PhSH adsorbed on Ru(0001), with a quarter layer of O in hcp hollows (2×2), coverage 0.99 per nm², intact / vdW-DF2 (remark: not checked against measurements; at best metastable, as a reacted form is lower in r2SCAN+rVV10) / energy of adsorption, negative when adsorption is favorable: -1.17 eV
Pt(MeCp)Me3 adsorbed on fluorinated monoclinic HfO2(-111), with 18.3 F per nm², coverage 0.76 per nm², intact / ωB97M-V//r²SCAN+rVV10 (remark: not checked against measurements; the surface is metastable, as it has a lower form; a bond of the surface opens) / energy of adsorption, negative when adsorption is favorable: -0.79 eV